We ran DD-r2SCANH with spin-orbit coupling on defect chalcopyrite CdGa2Te4 (space group I-4) and found that its calculated band gap is 1.88 eV.
We ran r2SCAN, from the optical spectrum on Li3Al2Ge3 (space group P6_3/mcm, no. 193) and found that its free-carrier plasma frequency ωp is 4.98 eV.
When (NO2)B2F7 (space group C2, no. 5) is calculated with the Bethe-Salpeter equation for an X-ray absorption spectrum (on r2SCAN's bands), the BSE-calculated cross-section σ at the first peak of the oxygen K-edge NEXAFS spectrum is 7.75 Mb.
We ran r2SCAN+U on Hf3V4O16 (space group C2, no. 5) (no spin) and found that its volumetric mass density is 6.51 g/cc.